Within ωB97M-V//r2SCAN+rVV10, the reaction N-H* + HfCp(NMe2)3 → N-Hf(C5H5)(NMe2)2* + HNMe2 (HfCp(NMe2)3 = (cyclopentadienyl)tris(dimethylamido)hafnium) at a full inhibitor layer of CF3COOH (bound by CF3COOH + NH2* → C2O2F3* + NH3; 3.4 per nm²) on amorphous Si3N4 with 4.3 NH2 and 4.3 NH per nm² (1.16 nm² cell) (remark: not checked against measurements; its edge-sharing tetrahedra may be unusually reactive; one patch of a glass that a learned potential made; the slab has a lower form) is found to have a reaction energy between isolated reactants and isolated products of 0.29 eV. RuO(acac)(ad) → Ru(acac)(ad) + O(ad) on ruthenium (10-11) (acac: acetylacetonate) was studied in r2SCAN+rVV10//rev-vdW-DF2 (remark: this method puts whole depositions too far uphill; close to its periodic image, so may depend on the cell's size), where its reaction energy for separately adsorbed reactants and products equals -0.17 eV. Mo(CO)2* dissociation into Mo(CO)* and CO* on N-precovered Mo(321) (10.8 N/nm²) (slab cell with a surface area of 1.11 nm²) was studied in rev-vdW-DF2 (remark: this method puts whole depositions too far uphill; the surface itself rearranges; the layer rearranges into a higher form than its reference, and a lower one may exist; the layer rearranges into a lower form than its reference; the layer has a lower arrangement that the search missed; the search may have missed a lower arrangement of the layer), where its reaction energy for separately adsorbed reactants and products equals -0.60 eV. Within rev-vdW-DF2, the reaction Mo(N(CH3)2)2* + H* → Mo(N(CH3)2)* + HN(CH3)2* on Si-terminated tetragonal MoSi2(112) (remark: this method puts whole depositions too far uphill) is found to have a reaction energy for separately adsorbed reactants and products of 0.64 eV. Within HSE06-D3(BJ)//r2SCAN+rVV10 with a CCSD(T) cluster correction, the reaction O-SiH2I* + H → O-SiHI* + H2 (hydrogen abstraction by a radical; following O-H* + SiH2I2 → O-SiH2I* + HI; the grafted Si is bonded to one O of the surface) on α-cristobalite SiO2(101) with 4.9 single silanols per nm² (1.63 nm² cell) (remark: not checked against measurements) is found to have a reaction energy with reactants and products at infinite separation of -0.62 eV, a reaction energy from isolated reactants to adsorbed products (before desorption) of -0.72 eV and an energy of desorption of the volatile reaction product of 0.10 eV. the reaction Rh(EtCp)* → Rh* + (EtCp)* on Rh(211) was studied in RPBE//rev-vdW-DF2 (remark: this method puts whole depositions too far uphill), where its reaction energy for separately adsorbed reactants and products equals 0.12 eV. Within optB88-vdW//rev-vdW-DF2, the reaction SiICH2CHCH2* → SiCH2CHCH2* + I* on Si-terminated IrSi(011) (axes b < a < c) (remark: not checked against measurements) is found to have a reaction energy for separately adsorbed reactants and products of -0.06 eV. Within RPBE//rev-vdW-DF2, the reaction CHNH* → HCN* + H* on Al/Ni-terminated NiAl(110) (remark: not checked against measurements) is found to have a reaction energy for separately adsorbed reactants and products of 0.29 eV. The reaction Cl* + SiMe3* → SiMe3Cl (ligand's removal by a reducing agent's fragment; following SiMe3Cl → SiMe3* + Cl*; the grafted Si is bonded to three Co of the surface) on clean (0001) surface of Co (in-plane supercell area 0.84 nm²) was studied in RPBE//r2SCAN+rVV10 (remark: not checked against measurements), where its energy of reaction to the separated products equals -0.12 eV, its pre-desorption reaction energy (to adsorbed products) equals 0.24 eV and its desorption energy of the volatile product equals -0.37 eV. Within optB88-vdW//rev-vdW-DF2, the dissociation of adsorbed AlHF into adsorbed AlF and H on the Al/Ir-terminated IrAl(110) surface (remark: this method puts whole depositions too far uphill; a bond is so stretched that an adsorbate may be little more than its pieces) is found to have a reaction energy for separately adsorbed reactants and products of -0.15 eV.